Compound & Symmetry & Case & Theory & Remark & Result \\
\hline
Ag2ZnF4 & I4/mmm & - & r²SCAN+rVV10 & - & cell volume per atom 13.4 Å3/atom \\
NaP & P2_1/c & - & r2SCAN meta-GGA & - & mass density 2.17 g/cm³; E_compound − E_competing phases -25 meV per atom; cohesion energy 2.75 eV atom⁻¹ \\
Hg7O6F2 & C2 & - & r²SCAN+D4 & - & crystal lattice energy 547.8 kJ/mol \\
NaInTe2 & I4/mcm & - & HSEsol & - & magnetic moment per atom 0.00 μB/atom \\
Eu3PI3 & Cc & - & the free ion's multiplets & - & effective paramagnetic moment μ_eff of the isolated f-electron ion at 300 K 7.9 μB \\
Rb4MgI6 & Im-3m & - & r²SCAN+rVV10 & - & ΔEf -1.53 eV atom⁻¹ \\
Cs4I3Cl & P4/mmm & - & r2SCAN meta-GGA & - & ΔEf -1.88 eV atom⁻¹ \\
Mn4CuGa3 & I4/mmm & - & r2SCAN meta-GGA & the magnetic order is undecided & largest site-resolved magnetic moment 3.70 μB; spontaneous magnetization 0.00 T; absolute value of the spin polarization at EF 0.0 %; ferromagnetic stabilization energy relative to the lowest competing magnetic order -1 meV per magnetic atom \\
LiSiON & Pmn2_1 & - & r2SCAN meta-GGA & - & mass density 2.78 g/cm³; cohesion energy 5.48 eV atom⁻¹ \\
Ca3BeTiN4 & C2 & - & TASK & - & calculated difference between the minimum direct gap and the fundamental gap with the TASK functional 0.11 eV \\
Ba3SrZn2W2O12 & R3m & - & r2SCAN meta-GGA & - & mass density 7.49 g/cm³; E_compound − E_competing phases 6 meV per atom; cohesion energy 5.74 eV atom⁻¹ \\
MnNi3Be4 & I4/mmm & element: Be & PBEsol, harmonic & - & PBEsol rms displacement of Be along one axis at 298 K 0.082 Å \\
Na4NiOF4 & Pmmn & - & r²SCAN+U & - & mass density 3.54 g/cm³; E_compound − E_competing phases 69 meV per atom \\
half-Heusler TmPtBi & - & - & r2SCAN meta-GGA & - & cell volume per atom 24.4 Å3/atom \\
KLiBeF4 & P31c & - & r2SCAN meta-GGA & - & electronic contribution to the dielectric constant from r2SCAN 1.79 \\
K3AcBr6 & R3 & - & r²SCAN0 & - & cell volume per atom 41.4 Å3/atom \\